First-principles data

InGaSe2 in P-3m1, #164; r2SCAN+D4 (remark: doubtful: it includes the strain energy of another functional's geometry); formation energy from the elements -0.64 eV per atom
TiHfCN in R-3m, #166, neutral N antisite on the C site (N_{C}), 32-atom cell, μ_i = μ_i(pure element); PET-OMAD-S (machine-learned potential); ΔE_f -2.15 eV
ZrPtS2Se2, Cl incorporated on the Se sublattice (Cl_{Se}) (next to 1 Pt and 2 Zr) in a sheet, 8.33% Cl substitution; DFT (PBEsol) (remark: doubtful); net spin magnetization integrated over the cell 0.480 μ_B; maximum spin magnetic moment on a single atom 0.056 μ_B
Sr2ZrRuO6 in I4/m, #87; DFT-LDA; average DOS within approximately ±0.4 eV of the Fermi level 0.331 states/eV per atom; spin polarization around the Fermi energy -42.43 %; maximum spin magnetic moment on a single atom 1.310 μ_B
1T-HfS2 in P-3m1; PBE+D3(BJ); mean atomic volume 21.7 A^3/atom
yttrium hafnate in C2/m, #12, neutral O monovacancy (V_{O}) (2-fold site), 33-atom cell, μ_i = μ_i(pure element); MACE-MPA-0+D3(BJ) (machine-learned potential); ΔE_f 6.12 eV
IrNiSi2 in Pmn21, (100) surface, 5.2 Å film; DFT (r2SCAN); average DOS within approximately ±0.2 eV of the Fermi level 0.412 states/eV per atom
NiAl5 in C2/m, #12; DFT (PBE); average DOS within approximately ±0.2 eV of the Fermi level 0.385 states/eV per atom
Ga4C in R-3m, #166, neutral Ga monovacancy (V_{Ga}) (4-fold site), 30-atom simulation cell; DFT (PBE); average DOS within approximately ±0.4 eV of the Fermi level 0.301 states/eV per atom
FeRu3(0001) slab in P63/mmc, #194, t_film = 10.4 Å; DFT-LDA (remark: doubtful); calculated band gap E_g 0.00 eV
rock-salt ScSb in Fm-3m, (001) surface, 8.8 Å film; RPBE; average DOS within approximately ±0.2 eV of the Fermi level 0.164 states/eV per atom
ScZr2CN2 in P3m1, neutral N vacancy (next to 6 Zr), 24-atom cell, from the pure elements; MACE-MPA-0 (machine-learned potential); ΔE_f 3.59 eV